First-principles data

Ti2Ir3Pt3 in Pmmm, No. 47, Ir_Pt^{×} defect (next to 6 Ir, 2 Pt and 4 Ti), 32-atom cell by r2SCAN+SOC => electronic DOS in a window of about ±0.4 eV centered on the Fermi energy 0.445 states/eV per atom
Sc2PdPt8Bi in I4/mmm, middle pair by HSE06 => electronic DOS in a window of about ±0.4 eV centered on the Fermi energy 0.401 states/eV per atom
TiWMoAl in F-43m, No. 216, Va_Al^{×} defect, 32-atom cell by PBEsol => electronic DOS in a window of about ±0.4 eV centered on the Fermi energy 0.701 states/eV per atom
HfZr2TaSe8 in P2/m, neutral Zr vacancy (site 2 of 2), 24-atom cell by HSE12 (remark: doubtful: the cell, or its vacuum, may be too small for this result) => electronic DOS in a window of about ±0.4 eV centered on the Fermi energy 0.245 states/eV per atom
NiCu in R-3m, No. 166, Va_Cu^{×} defect, 36-atom cell by PBEsol => electronic DOS in a window of about ±0.4 eV centered on the Fermi energy 1.078 states/eV per atom, spin polarization ratio near the Fermi energy -42.64 %, total spin moment per cell 7.979 μ_B, highest spin magnetic moment among all atomic sites 0.529 μ_B
ordered MoGe0.5Si1.5 in P4mm, No. 99 by r2SCAN => electronic DOS in a window of about ±0.4 eV centered on the Fermi energy 0.113 states/eV per atom
Pt4Pd4Bi in I4/mmm, No. 139, Bi_Pd^{×} defect, 27-atom cell by r2SCAN+SOC => electronic DOS in a window of about ±0.4 eV centered on the Fermi energy 0.754 states/eV per atom
MgSc2Hf in P4/mmm, No. 123, Hf_Mg^{×} defect, 48-atom cell by mBEEF => electronic DOS in a window of about ±0.4 eV centered on the Fermi energy 1.057 states/eV per atom
Hf4SiN3 in P63/mmc, No. 194, He_i^{×} defect, 64-atom cell by SCAN => electronic DOS in a window of about ±0.4 eV centered on the Fermi energy 0.343 states/eV per atom
LaPdMnGe2 in I-4m2, neutral Pd-on-Ge antisite, 25-atom cell by PBEsol => electronic DOS in a window of about ±0.4 eV centered on the Fermi energy 0.617 states/eV per atom, spin polarization ratio near the Fermi energy 1.41 %, total spin moment per cell 17.46 μ_B, highest spin magnetic moment among all atomic sites 3.479 μ_B
Au8Ga3Sn2 in C2/m, No. 12 by PBEsol => electronic DOS in a window of about ±0.4 eV centered on the Fermi energy 0.313 states/eV per atom
Ni6InSn in P-6m2, No. 187, B_i^{×} defect, 24-atom cell by mBEEF => electronic DOS in a window of about ±0.4 eV centered on the Fermi energy 0.721 states/eV per atom
Sc6WSi7 in C2/c, No. 15, far pair by r2SCAN+SOC (remark: doubtful: the average over energy may be far from the value at the Fermi level itself, and can even change the other way) => electronic DOS in a window of about ±0.4 eV centered on the Fermi energy 0.463 states/eV per atom
Sc4BiAs2 in P21/m, No. 11 by v2-sregTM => electronic DOS in a window of about ±0.4 eV centered on the Fermi energy 0.627 states/eV per atom
LiBa5Nb4O15 in R-3m, No. 166 by r2SCAN => electronic DOS in a window of about ±0.4 eV centered on the Fermi energy 0.150 states/eV per atom
GeSiCSn in Pm, neutral Ge vacancy (next to 3 Si and 1 Sn), 32-atom cell by HSE06 => electronic DOS in a window of about ±0.4 eV centered on the Fermi energy 0.092 states/eV per atom
Co3Sn2Se2 in R-3m by optB88-vdW => electronic DOS in a window of about ±0.4 eV centered on the Fermi energy 0.637 states/eV per atom, spin polarization ratio near the Fermi energy 10.09 %
L10 AuCu in P4/mmm, No. 123, Sb_Cu defect, 1 in 16 by r2SCAN => electronic DOS in a window of about ±0.4 eV centered on the Fermi energy 0.285 states/eV per atom
TiPdNiAl in F-43m, No. 216, Va_Ni^{×} defect, 32-atom cell by HISS => electronic DOS in a window of about ±0.4 eV centered on the Fermi energy 0.523 states/eV per atom
TiSi2 in P3212, No. 153, Ir_Ti defect, 1 in 9 by rMS-RPBEl => electronic DOS in a window of about ±0.4 eV centered on the Fermi energy 0.348 states/eV per atom
Heusler NbRu2Al, Ag_Al defect, 1 in 8 by SCAN => electronic DOS in a window of about ±0.4 eV centered on the Fermi energy 0.363 states/eV per atom
ScRh3Si7 in R-3c, No. 167, Zn_Si defect (9-fold site), 1 in 28 by r2SCAN+SOC => electronic DOS in a window of about ±0.4 eV centered on the Fermi energy 0.136 states/eV per atom
Au5Ag in P-6m2, No. 187 by HSE12s => electronic DOS in a window of about ±0.4 eV centered on the Fermi energy 0.242 states/eV per atom
ZrCu9Zn2 in C2/m, No. 12, Zn_Cu^{×} defect (site 3 of 3), 36-atom cell by HSE06 => electronic DOS in a window of about ±0.4 eV centered on the Fermi energy 0.376 states/eV per atom